Computed values

Formula	System	Functional	Remark	Result
the reaction Ru(EtCp)(dmpd)* → Ru(dmpd)* + (EtCp)* on Ru(0001)	dmpd: 2,4-dimethylpentadienyl	harmonic transition-state theory on rev-vdW-DF2	this method missed its lab check on barriers; a lower path, on which other bonds change too, may exist; DFT didn't follow the whole path; the saddle is mainly another motion than the bond's breaking	log10 of the backward rate constant in s⁻¹ (300 °C, per site at unit coverages) -17.1; log10 of the reaction probability per collision from the gas (300 °C) -0.1
the reaction WO2F* → WO2* + F* on Si-terminated tetragonal WSi2(112)	-	harmonic transition-state theory on optB88-vdW//rev-vdW-DF2	the same calculation in rev-vdW-DF2 missed its lab check on barriers; the surface itself rearranges	log10 of the backward rate constant in s⁻¹ (300 °C, per site at unit coverages) 4.3
the reaction SiCl(CH3)3* → SiCl(CH3)2* + CH3* on Ir(111)	-	harmonic transition-state theory on RPBE//rev-vdW-DF2	a lower path, on which other bonds change too, may exist	log10 of the backward rate constant in s⁻¹ (300 °C, per site at unit coverages) -6.6; log10 of the reaction probability per collision from the gas (300 °C) -21.0
MoOF3* → MoOF2* + F* on Mo(111)	-	harmonic transition-state theory on optB88-vdW//rev-vdW-DF2	the same calculation in rev-vdW-DF2 missed its lab check on barriers; no saddle was found on the path	log10 of the backward rate constant in s⁻¹ (300 °C, per site at unit coverages) 8.1